DFT results

SiN:H (Si-rich, amorphous, H content 13 at.%, model Si52N56H16), reaction Si-N + HBr → Si-Br + H-N of one molecule with one Si-N bond, at one 1.82 Å bond picked as typical, with the attacked Si bonded to 3 N and 1 Si, and the leaving N to 3 Si at angles of 104° and 113° to the bond by PBE0-D3(BJ) on r2SCAN+rVV10 geometries (remark: the glass is a bond-switching model) -> computed gamma-point energy gap of the simulation cell before exposure to the molecule 4.09 eV
non-crystalline LaAlO3, reaction Al-O + HCl → Al-Cl + H-O of one molecule with one Al-O bond, at one 1.74 Å bond picked for a low transition state and for a low product, with the attacked Al bonded to 4 O, and the leaving O to 2 Al and 1 La at angles of 121° and 143° to the bond by PBE0-D3(BJ) on r2SCAN+rVV10 geometries (remark: a learned potential made the glass; the molecule splits at another bond first; the attacked bond doesn't fully break) -> computed Γ-point band gap of the product supercell 6.13 eV
non-crystalline HfAl2O5, reaction Hf-O + NH3 → Hf-NH2 + H-O of one molecule with one Hf-O bond, at one representative 2 Å Hf–O bond, attacked Hf coordinated by 7 O, leaving O by 1 Al and 2 Hf at 103° and 121° to that bond by PBE0-D3(BJ) on r2SCAN+rVV10 geometries (remark: a learned potential made the glass; the attacked bond doesn't fully break) -> computed transition-state band gap at Γ 6.14 eV, computed Γ-point band gap of the product supercell 5.99 eV
hydrogenated a-Si containing 10 atomic percent hydrogen (represented by H12Si108), reaction Si-Si + CH3OH → Si-OCH3 + H-Si of one molecule with one Si-Si bond, attack on Si bonded to 4 Si at one representative 2.36 Å bond, displacing Si bonded to 4 Si at 88°, 102° and 111° to the breaking bond by r2SCAN+rVV10 (remark: a learned potential made the glass) -> computed gamma-point energy gap of the simulation cell before exposure to the molecule 1.17 eV, computed E_g(Γ) of the cell in the reactant complex 1.18 eV, computed Γ-point band gap of the product supercell 1.09 eV
hydrogenated amorphous carbon (a-C:H, 36 at.% H, C96H54 cell), reaction C=C + HBr → C(Br)-CH of one molecule with one C=C bond, at one 1.34 Å bond picked as typical, with the attacked C bonded to 1 H and 2 C, and the double bond's other C to 3 C at angles of 114° and 123° to the bond by PBE0-D3(BJ) on r2SCAN+rVV10 geometries (remark: the glass is a bond-switching model; the molecule is no longer intact at the start) -> computed E_g(Γ) of the cell in the reactant complex 1.92 eV
amorphous GeS2, reaction S-S + HBr → S-Br + H-S of one molecule with one S-S bond, at one 2.06 Å bond picked for a low transition state, with the attacked S bonded to 1 S and 1 Ge, and the leaving S to 2 S at an angle of 107° to the bond by PBE0-D3(BJ) on r2SCAN+rVV10 geometries (remark: a learned potential made the glass; the highest of 3 saddles; a higher saddle may lie on the way) -> computed transition-state band gap at Γ 3.16 eV
non-crystalline WO3, reaction W-O + HCl → W-Cl + H-O of one molecule with one W-O bond, at one W–O–W linkage of 126°, 1.76 Å breaking bond selected for a low-energy final state, target W bonded to 5 O, leaving O to 2 W by PBE0-D3(BJ) on r2SCAN+rVV10 geometries (remark: a learned potential made the glass; its cells are open ones, with large voids; the molecule splits at another bond first) -> computed Γ-point band gap of the product supercell 4.18 eV
non-crystalline GeSe2, reaction Ge-Se + NH3 → Ge-NH2 + H-Se of one molecule with one Ge-Se bond, for one 2.4 Å Ge–Se bond chosen for its low-energy transition state, attacked Ge coordinated by 4 Se, leaving Se by 2 Ge, Ge–Se–Ge angle 79° by PBE0-D3(BJ) on r2SCAN+rVV10 geometries (remark: a learned potential made the glass; a higher saddle may lie on the way) -> computed transition-state band gap at Γ 2.39 eV
non-crystalline SrTiO3, reaction Sr-O + HF → Sr-F + H-O of one molecule with one Sr-O bond, at a representative 2.65 Å Sr–O bond, with the attacked Sr coordinated by 7 O, and the leaving O by 1 Ti and 3 Sr at 101°, 116° and 125° to that bond by PBE0-D3(BJ) on r2SCAN+rVV10 geometries (remark: a learned potential made the glass) -> computed gamma-point energy gap of the simulation cell before exposure to the molecule 5.25 eV
amorphous La2Si2O7, reaction La-O + HBr → La-Br + H-O of one molecule with one La-O bond, at one 2.52 Å bond picked as typical, with the attacked La bonded to 8 O, and the leaving O to 1 Si and 3 La at angles of 96°, 113° and 125° to the bond by r2SCAN+rVV10 (remark: a learned potential made the glass) -> computed gamma-point energy gap of the simulation cell before exposure to the molecule 4.90 eV
amorphous HfSiO4, reaction Hf-O + HBr → Hf-Br + H-O of one molecule with one Hf-O bond, at one 2.17 Å bond picked as typical, with the attacked Hf bonded to 6 O, and the leaving O to 3 Hf at angles of 104° and 121° to the bond by r2SCAN+rVV10 (remark: a learned potential made the glass) -> computed gamma-point energy gap of the simulation cell before exposure to the molecule 4.64 eV